Simulation summary

TiNbVN₃ in Imm2
functional: SCAN
density of states within about 0.2 eV of the Fermi level: 0.520 states/eV per atom

VWGe₂Si₂ in P4/mmm, -2% biaxial strain in the (001) plane
functional: r2SCAN
density of states within about 0.2 eV of the Fermi level: 0.310 states/eV per atom
energy relative to the unstrained cell: 15.10 meV/atom
mean in-plane stress, positive in tension: -8.829 GPa

TlBi₂ in P6/mmm
functional: PBE+SOC
density of states within about 0.2 eV of the Fermi level: 0.493 states/eV per atom

fluorite-type LuH2 in Fm-3m, +1% biaxial strain in the (111) plane
functional: PBEsol
density of states within about 0.2 eV of the Fermi level: 0.194 states/eV per atom
mean Fermi velocity: 7.142 10⁵ m/s
energy relative to the unstrained cell: 1.246 meV/atom
mean in-plane stress, positive in tension: 2.242 GPa